PBEsol+DMFT at 600 K with a fixed double counting, paramagnetic gives Sc2ZrFe3Ge3 in Pnma (double counting: fixed, bands: pbesol, kelvin: 600) a band gap of the paramagnetic state from DMFT of 0.0 eV, a largest dynamically screened local magnetic moment along a single axis in the paramagnetic phase (DMFT) of 1.68 μB and a max. local √⟨m_z²⟩ (DMFT) of 2.28 μB.
r2SCAN+U gives Cs23Ti12O35 in P1 a crystallographic density Dx of 4.25 g cm⁻³ and an energy relative to competing phases of 27 meV/atom.
DFT-PBEsol gives the (211) surface of TiIn in P4/mmm an E_vac − EF of 4.17 eV.
DFT-r2SCAN gives Ga2RuO6 in P21/c (remark: the magnetic order is undecided) a maximum atomic magnetic moment μ_max of 0.94 μB and a magnetization of 0.00 T.
DFT-r2SCAN gives InW2N5 in Pnnm a formation energy from the elements of -0.26 eV/atom.
r2SCAN+rVV10 gives FeTa2Te6 in C2/m a formation energy from the elements of -0.19 eV/atom.
r2SCAN+U gives Ni2MoO5 in Ama2 a magnetization M of 0.00 μ_B/atom.
r2SCAN+rVV10 gives V9Si8O23F4 in P-1 a formation energy from the elements of -2.81 eV/atom.